{"compound": "ordered PtAl0.75Ga0.25", "space_group": "No. 229", "method": "GGA-PBEsol", "volume [Å^3/atom]": 14.4}